Computed values

Within HSE06 on r2SCAN geometries, Cu migration by the vacancy mechanism in Mo2C in Pbcn (on Mo's site, paired with a vacancy of Mo, axes a < c < b) (remark: not checked against measurements; a hybrid on so coarse a k-mesh is unreliable in a metal; activation energies built on it missed their lab check) is found to have an Em along [001] of 2.99 eV.
A surface Al atom (bonded to 5 O; 0.7 Å below the adsorbate-free surface's top heavy atom) beside reacted AlMe3 (split into CH3Al (on O) and 2 × CH3 (on Al)) on bare (0001) surface of α-Al2O3 (coverage 0.73 per nm²) was studied in HSE06 ΔSCF on r2SCAN+rVV10 geometries (remark: its lab check passed, but had no case like this; its calibration, in a metal, may not carry over; other products may be lower), where its Al 2p3/2 core-electron binding energy (CEBE) from the adsorbate-free substrate's vacuum level on a scale anchored to one measured line equals 78.60 eV.
Within r2SCAN+rVV10, Ti-doped polar orthorhombic ZrO2 (Pca2₁) with Ti on 6.25% of cation sites ((001) film at 0% biaxial strain, one quasi-random Zr30Ti2O64 cell, uniform polarization reversal with the polar and spacer layers swapping roles) is found to have a V‡ per cation site of 33.72 Å^3 and a calculated energy gap (at the transition state) of 3.61 eV.
Within RPBE-D3//r2SCAN+rVV10, RuCp2 adsorbed on bare rutile TiO2(110) (coverage 0.87 per nm², intact) (remark: not checked against measurements; depends on the slab's thickness) is found to have a binding energy to the surface (negative if bound) of -0.79 eV.
Within HSE06 on r2SCAN+rVV10 geometries, wurtzite ZnO with Ca on 8.33% of the cation sites (stress-free, one quasi-random Zn44Ca4O48 cell, uniform polarization reversal through the layered hexagonal structure) is found to have a calculated energy gap (at the transition state) of 2.83 eV.
ZrCp(NMe2)3 adsorbed on amorphous HfO2 with 6.7 OH per nm² (coverage 0.84 per nm², intact) was studied in r2SCAN+rVV10 (remark: one small patch, and a learned potential made the glass; a bond of the surface opens), where its net QTAIM charge of the adsorbate equals 0.03 e and its vacuum energy level shift on adsorption equals -0.13 eV.
Within ωB97M-V/SMD//B3LYP-D4, the second intermediate in the aqueous cleavage of the Si-O bond of Si(OSiH3)(OH)2-OSiH3 (a cluster model of SiO2) by HF2⁻ with NH4⁺ (3 further explicit waters, etchant at 1 mol/L, its parts already together, associative path; at this point: adduct) is found to have a Si–O(leaving group) Wiberg bond index of 0.33, a partial charge on the central Si from IAO population analysis of 1.92 e, a leaving-oxygen IAO charge of -0.85 e and a Wiberg bond index (WBI) for the new Si-F bond of 0.52.
Within r2SCAN+rVV10, a single W adatom on a free monolayer of MoS2, with one top S in 16 missing (unreacted with the surface) (remark: this method missed its lab check) is found to have an energy released on adsorbing a free atom from vacuum (positive if exothermic) of 4.70 eV.